Calculations on wurtzite-type Al$_{0.83}$Sc$_{0.17}$N with yttrium substituted on 12.5% of the cation sites (zero stress, one Al$_{34}$Sc$_8$Y$_6$N$_{48}$ SQS supercell, coherent switching path through the planar layered-hexagonal structure) with DFT-LDA yield a c-axis spontaneous polarization, half the polarization change on switching of 110.1 μC cm⁻².
Calculations on wurtzite Al0.75Sc0.25N with Y on 16.7% of the cation sites ((0001) film at -1% biaxial strain, one quasi-random Al28Sc12Y8N48 cell, uniform polarization reversal through the layered hexagonal structure) with r2SCAN+rVV10 yield a c-axis spontaneous polarization, half the polarization change on switching of 106.6 μC cm⁻², a mean anion displacement relative to the cations of 1.089 Å and an effective charge per anion over the polarisation reversal path of -2.99 e.
Calculations on wurtzite AlN with Sc on 45.8% of the cation sites (stress-free, one quasi-random Al26Sc22N48 cell, uniform polarization reversal through the layered hexagonal structure) with DFT (PBEsol) yield a c-axis spontaneous polarization, half the polarization change on switching of 84.2 μC cm⁻².
With r2SCAN+rVV10, we obtain for wurtzite AlN doped with B (8.33% of all cation sites), with the dopants filling adjacent c-planes in sequence (mechanically free, Al$_{44}$B$_4$N$_{48}$ cell, homogeneous polarity inversion along the layered hexagonal pathway) a c-axis spontaneous polarization, half the polarization change on switching of 139.6 μC cm⁻², a mean anion displacement relative to the cations of 1.174 Å and an effective charge per anion over the polarisation reversal path of -2.97 e.
With DFT-LDA, we obtain for polar orthorhombic ZrO$_2$ (space group Pca2_1) with compensating V_O on 3.12% of O sites and Y on 12.5% of cation sites, the dopants filling adjacent cation planes normal to the b axis in turn (mechanically free, Zr$_{28}$Y$_4$O$_{62}$ cell, homogeneous polarization reversal along the pathway through the tetragonal polymorph) (remark: the polar phase is strongly distorted; includes an atom's hop to another site) a c-axis spontaneous polarization, half the polarization change on switching of 31.4 μC cm⁻².
With DFT (PBEsol), we obtain for wurtzite-type Al$_{0.83}$Sc$_{0.17}$N with yttrium substituted on 4.17% of the cation sites (zero stress, one Al$_{38}$Sc$_8$Y$_2$N$_{48}$ SQS supercell, coherent switching path through the planar layered-hexagonal structure) a c-axis spontaneous polarization, half the polarization change on switching of 119.2 μC cm⁻².
Calculations on wurtzite-type GaN with boron substituted on 16.7% of the cation sites ((0001) film, +2% biaxial strain, Ga$_{40}$B$_8$N$_{48}$ SQS cell, homogeneous polarization switching via the h-BN-like structure) with DFT (PBEsol) yield a c-axis spontaneous polarization, half the polarization change on switching of 137.5 μC cm⁻².
Calculations on wurtzite-type Al$_{0.67}$Sc$_{0.33}$N with boron substituted on 16.7% of the cation sites ((0001) film, +1% biaxial strain, Al$_{24}$Sc$_{16}$B$_8$N$_{48}$ SQS cell, homogeneous polarization switching via the h-BN-like structure) with DFT (PBEsol) yield a c-axis spontaneous polarization, half the polarization change on switching of 91.3 μC cm⁻².